We ran SevenNet-0 (machine-learned potential) on Al6 Co1 Ni1 Ru4 (Cmmm, orthorhombic) and found that its lowest zone-centre optic mode frequency (negative when imaginary) is 75.46 1/cm.
We ran DFT-LDA on Si at the Bi position in beta-bismuth tetratitanate (1 of 4 replaced) and found that its calculated largest gap near E_F is 1.708 eV and its calculated E_gap (HOMO-LUMO) is 0.631 eV. When undoped Bi2Ti4O11 (monoclinic, C2/c) is measured, the optical gap is 3.24 eV (powder, UV-Vis diffuse reflectance).
When a two-dimensional crystal of hafnium nitride chloride (HfNCl) (R-3m, rhombohedral) (2-layer) is calculated with GGA-PBEsol, the CBM depth below vacuum is 4.32 eV.
When the (11-20) surface of MnZnS2 (P3m1) (5.8 Å film) is calculated with HSE06 hybrid DFT (remark: not the ground state), the CBM depth below vacuum is 3.27 eV.
We ran DFT-LDA on Sr at the K position in buetschliite (K2CaC2O6) (1 of 8 replaced) and found that its substitutional energy is 0.54 eV.
We ran GGA-PBE on iron palladium (FePd) (R-3m, rhombohedral) and found that its DOS near E_F (about ±0.4 eV) is 0.974 states/eV per atom, its spin polarization near E_F is -65.05 % and its maximum site-projected spin moment is 2.910 Bohr magnetons. When FePd (CuAuI type, P4/mmm) is measured, the ordered moment is 2.85 μB (for Fe).
We ran AM05 on a neutral Al vacancy (site 3 of 4) in BAlSbAs (P1) (48-atom cell, from the pure elements) (remark: doubtful: it includes the strain energy of another functional's geometry) and found that its E_f is 1.34 eV.
When a (010) film of FeB (about 7 Å thick, with Mn for the outermost Fe) is calculated with GGA-PBE, the mean nearest-neighbour distance is 1.934 Å, the thickness d from the bottommost to the topmost atom is 5.921 Å and the nearest-neighbour distance from a substitution site to the rest of the slab is 2.126 Å.
When a (001)-oriented surface of C1 N2 Ti3 (I4/mmm, tetragonal) (6.4 Å thick) is calculated with GGA-PBEsol, the specific surface energy is 1.37 J m⁻².
We ran PBE+D3(BJ) on a two-dimensional crystal of S1 Sb4 Se1 Te4 (Pm, monoclinic) (1-layer slab) (remark: doubtful) and found that its CBM depth below vacuum is 4.69 eV.
When Cd2 Hg3 Se1 Te4 (Cm, monoclinic) is calculated with r2SCAN meta-GGA, the mean atomic volume is 34.1 Å3/atom.
We ran GGA-PBEsol on Cu3Pt (Pm-3m) and found that its DOS near E_F (about ±0.4 eV) is 0.401 states/eV per atom.